According to transition-state theory on ωB97M-V//r2SCAN+rVV10, the reaction O-Sb(OEt)2* + H → O-Sb(OEt)(OCHMe)* + H2 (hydrogen abstraction by a radical; following O-H* + Sb(OEt)3 → O-Sb(OEt)2* + EtOH; the grafted Sb is bonded to one O of the surface) on α-cristobalite SiO2(101) with 4.9 single silanols per nm² (1.63 nm² cell) (remark: not checked against measurements) has a log10 of the rate of crossing the barrier in s⁻¹ (from the gas at 1 Torr, per free site, 100 °C) of 2.9, a log10 of the rate of crossing the barrier in s⁻¹ (from the gas at 1 Torr, per free site, 200 °C) of 3.4, a log10 of the rate of crossing the barrier in s⁻¹ (from the gas at 1 Torr, per free site, 300 °C) of 3.8 and a log10 of the rate of crossing the barrier in s⁻¹ (from the gas at 1 Torr, per free site, 400 °C) of 4.1.

According to HSE06-D3(BJ)//r2SCAN+rVV10, the reaction InMe3 → InMe2* + Me* (dissociative adsorption) on clean monoclinic ZrO2(-111) (A_cell = 1.33 nm²) (remark: r2SCAN+rVV10 missed its lab check on barriers; the saddle may be that of another motion) has an activation barrier (from the adsorbed state) of 0.31 eV, a transition-state energy (relative to the separated reactants) of -1.31 eV and a reverse barrier of 0.13 eV.

According to PBEsol on HSE06 geometries, Os on Si's site in 4H-SiC (P63mc) (4H polytype, charge +2, spin 1, on the quasi-cubic site of Si, about C3v symmetry, nucleus: C with 1 Os at 1.94 Å and 3 Si at 1.94 Å, 1.94 Å from the atom with the most spin) has an isotropic ¹³C hyperfine coupling a of -6.28 MHz, an axial ¹³C hyperfine coupling b (A∥ = a + 2b) of -2.20 MHz and a net spin on the atom (in its Voronoi cell) of 0.106 electrons.

According to hybrid DFT (HSE06), the Au–Ga complex (Au(Si)–Ga(Si)) in diamond cubic Si (minimum-energy configuration at every charge state) has a relaxation volume (charge -1, Fermi level at the valence band top) of 6.9 Å³, a relaxation volume (charge -1, Fermi level at the conduction band bottom) of 9.7 Å³, a slope of the formation energy with tensile biaxial strain in the (001) plane (charge -1, Fermi level at the valence band top, minimum over orientations) of -99 meV/%, a slope of the formation energy with tensile biaxial strain in the (001) plane (charge -1, Fermi level at the valence band top, maximum over orientations) of -30 meV/%, a slope of the formation energy with tensile strain under uniaxial stress along [110] (charge -1, Fermi level at the valence band top, minimum over orientations) of -123 meV/% and a slope of the formation energy with tensile strain under uniaxial stress along [110] (charge -1, Fermi level at the valence band top, maximum over orientations) of 30 meV/%.

At the r2SCAN ΔSCF on HSE06 geometries level, an added O atom (bonded to 1 Si at 1.62 Å and 2 Hf at 2.14 to 2.30 Å; 0.3 Å into the amorphous SiO2 from the interface) at interstitial O (charge -2; 0.3 Å into the amorphous SiO2 from the interface) in a stack of a-HfO2/a-SiO2 stack (remark: atoms' shifts narrowly missed their lab check; one small model of the interface; includes a wider rearrangement of the stack; atoms move off their sites; includes this model's interface dipole) shows a core-level O 1s binding-energy shift (relative to the mean line inside the amorphous HfO2 without the defect) of 0.55 eV.

At the hybrid DFT (HSE06) level, the N–Sr complex (N(O)–Sr(Hf)) in ferroelectric orthorhombic HfO2 (minimum-energy configuration at every charge state) (remark: not checked against measurements) shows a change in formation energy at a hydrostatic volume change of -1.5% (charge +1, Fermi level at the valence band top) of 380 meV, a change in formation energy at a hydrostatic volume change of +1.5% (charge +1, Fermi level at the valence band top) of -378 meV, a change in formation energy at -2% biaxial strain in the (001) plane (charge +1, Fermi level at the valence band top) of 780 meV, a change in formation energy at +2% biaxial strain in the (001) plane (charge +1, Fermi level at the valence band top) of -803 meV, a change in formation energy at -1% strain under uniaxial stress along [100] (charge +1, Fermi level at the valence band top) of 60 meV and a change in formation energy at +1% strain under uniaxial stress along [100] (charge +1, Fermi level at the valence band top) of -63 meV.

At the DFT (r2SCAN) level, an O vacancy near the Al2O3/As-terminated In0.5Ga0.5As(001) interface (in amorphous Al2O3, 5.2 Å from interface 1, where the upper (001) face of In0.5Ga0.5As, terminated by As, meets Al2O3, with 3 bonds to Al) (remark: one site in one model; one charge is only metastable; the glass itself may hold the carrier; the same calculation in HSE06 missed its lab check) shows a transition level above valence band of In0.5Ga0.5As (+1/0) of 0.63 eV.

According to ωB97M-V/SMD//B3LYP-D4, Ge–Ge bond breaking in GeH(OH)2–GeH3 by neutral HF accompanied by H3O⁺ in aqueous medium, a molecular model of germanium (reactants plus 3 explicit H2O, preformed etchant complex conc. 1 M, associative mechanism) (remark: this method missed its lab check; in ωB97M-V/SMD it lies below a neighboring minimum, so is no barrier from that side) has a Gibbs energy of the first transition state relative to the separated reactants (Ge-F forms and 2 H transfers, 25 °C) of 65.8 kJ/mol.

At the r2SCAN on r2SCAN+rVV10 geometries level, a Cl atom (in Cl3Ti; bonded to Ti; one of 3 alike) of the adsorbed product of the step O-H* + TiCl4 → O-TiCl3* + HCl on hydroxylated wurtzite ZnO(10-10), with 3.0 terminal OH, 3.0 bridging OH and 3.0 H2O per nm² (coverage 0.75 per nm²) (remark: the product may have lower forms) shows a Bader charge of Cl (ground state) of -0.65 e, a Bader charge of Cl (with the core hole, counting its charge) of 0.04 e, an adsorbate's gain of Bader electrons with the core hole (which overstates the charge transfer) of 0.19 and a range of the initial-state Cl 2p3/2 shifts over the like atoms (highest less lowest) of 0.07 eV.

According to RPBE//rev-vdW-DF2, RhCl(CO)2* → Rh(CO)2* + Cl* on Rh(111) precovered with 11.9 Al/nm² (slab cell with a surface area of 1.01 nm²) (remark: the search may have missed a lower arrangement of the layer) has an energy of the transition state relative to the gas-phase reactant of -3.05 eV and an energy of the transition state less that on the clean surface, both relative to the gas of -1.32 eV.

At the r2SCAN+rVV10 level, an adsorbed Ni monomer on Ru(0001) stretched biaxially by 3% (remark: the program warned about an electronic state) shows an energy in the hcp hollow less that in the fcc hollow of -0.217 eV.

According to r2SCAN on r2SCAN+rVV10 geometries, a surface O atom (bonded to H and 2 Al, and to W of the adsorbate; donating an H bond to O; 1.3 Å below the adsorbate-free surface's top heavy atom) beside intact adsorbed W(NtBu)2(NMe2)2 on amorphous Al2O3 surface with OH at an areal density of 7.2 nm⁻² (areal coverage of 0.45 per square nanometer) (remark: one small patch, and a learned potential made the glass; the surface is metastable, as it has a lower form; at best metastable, as a reacted form is lower) has a Bader charge of O (ground state) of -1.50 e and a Bader charge of O (with the core hole, counting its charge) of -0.98 e.

According to harmonic transition-state theory on rev-vdW-DF2, the reaction H2* + Br* → HBr* + H* on Si/Ti-terminated C54-TiSi2(131) (axes a < b < c) (remark: this method missed its lab check on barriers; DFT didn't follow the whole path) has a log10 of the forward rate constant in s⁻¹ (200 °C, per site at unit coverages) of -4.7, a log10 of the forward rate constant in s⁻¹ (300 °C, per site at unit coverages) of -1.7, a log10 of the forward rate constant in s⁻¹ (400 °C, per site at unit coverages) of 0.4 and a log10 of the backward rate constant in s⁻¹ (300 °C, per site at unit coverages) of 12.2.

At the rev-vdW-DF2 level, the reaction AlH2(acac)* → AlH2* + acac* on Al/Cu-terminated η2-CuAl(001) (axes b < c < a) (acac: acetylacetonate) (remark: this method missed its lab check; no saddle was found on the path) shows an energy of the proposed path's top above the adsorbed reactant of 1.39 eV and an energy of the proposed path's top relative to the gas-phase reactant of -1.32 eV.

According to DFT (r2SCAN), Si_Hf near the o-Hf0.5Zr0.5O2(100)/a-SiO2 interface (at a depth of 0.1 Å in amorphous SiO2 from interface 1, 6-fold coordinated by O) (remark: one site in one model; a metastable level in HSE06; includes a wider rearrangement of the stack; not converged with the cell's size; the same calculation in HSE06 missed its lab check) has a transition level above valence band of orthorhombic Hf0.5Zr0.5O2 (-1/-2) of 3.76 eV.

According to HISS, N replacing O near the interface of an amorphous Al2O3 layer on amorphous In3GaZn2O8 (2.4 Å into the amorphous In3GaZn2O8 from interface 1, at a site bonded to 2 Ga + 1 Zn, Fermi level at the VBM of amorphous In3GaZn2O8, against N2 molecules and O2 molecules) (remark: one site in one model; not checked against measurements) has a formation energy (charge 0) of 4.62 eV and a formation energy (charge -1) of 7.56 eV.